DFT results

Calculations on PCl$_3$ on Ru(0001) with every fcc hollow filled by H (coverage 0.99 per nm², intact) with vdW-DF2 yield a shortest bond from adsorbate P to surface Ru of 2.33 Å.